formula & space group & system & method & remark & substitution energy [eV] \\
\hline
orthorhombic Mg2La3Au3Sn intermetallic & Amm2 & Ag-on-Mg substitution, site fraction 1/8 & DFT-HSE06 & doubtful: it includes the strain energy of another functional's geometry & 0.45 \\
rock-salt NbC & Fm-3m & Cu-on-Nb substitution, site fraction 1/16 & BEEF-vdW & - & 4.69 \\
trigonal AuSb4Te7 & P-3m1 & Bi-on-Sb substitution (site 2 of 2), site fraction 1/12 & r2SCAN+D3(BJ) & - & -0.31 \\
Y2C3N6 & R-3c & In substituting for Y, 1 in 8 & DFT-HSE06 & doubtful: it includes the strain energy of another functional's geometry & 5.25 \\
orthorhombic ScCuSnSe2Te & Cmcm & Tl-on-Sn substitution, site fraction 1/6 & DFT-PBEsol & - & -0.16 \\
orthorhombic K2H2AlOF5 & Cmcm & Ge-on-Al substitution, site fraction 1/4 & SCAN+rVV10 & doubtful: it includes the strain energy of another functional's geometry & 7.31 \\
cubic potassium silver zirconium selenide KAg3ZrSe4 & P-43m & S-on-Se substitution, site fraction 1/16 & DFT-r2SCAN & - & -0.22 \\
chalcopyrite CdSnP2 & I-42d & F-on-P substitution, site fraction 1/16 & DFT-HSE06 & - & -1.70 \\
monoclinic barium strontium rhodium oxide BaSrRhO3 & C2/m & N-on-O substitution (site 2 of 3), site fraction 1/18 & vdW-DF2 & doubtful: it includes the strain energy of another functional's geometry & 4.55 \\
cubic strontium niobium oxide Sr3Nb4O12 & Im-3 & Hf-on-Nb substitution, site fraction 1/8 & DFT (LDA) & doubtful: it includes the strain energy of another functional's geometry & -2.71 \\
tetragonal BaBi4O6Cl2 & I4/mmm & Br-on-Cl substitution, site fraction 1/4 & HSE06+D3(BJ) & doubtful: it includes the strain energy of another functional's geometry & 0.22 \\
CaMo6S8 & R-3 & B substituting for S (next to 1 Ca and 3 Mo), 1 in 16 & r2SCAN+SOC & doubtful: it includes the strain energy of another functional's geometry & 4.00 \\
monoclinic LaB3O6 & C2/c & Se-on-O substitution (site 1 of 3), site fraction 1/36 & DFT-r2SCAN & - & 5.82 \\
ZrSnTeS3 & - & Bi-on-S substitution (site 1 of 3) in a sheet, site fraction 1/18 & AM05 & doubtful: it includes the strain energy of another functional's geometry & 2.39 \\
triclinic Cd7S6Se & P1 & In-on-Cd substitution (site 4 of 7), site fraction 1/14 & DFT-HSE06 & doubtful: it includes the strain energy of another functional's geometry & 1.10 \\
Au8In3 & C2/m & Sn substituting for In (next to 11 Au and 1 In), 1 in 9 & DFT-PBEsol & - & 0.28 \\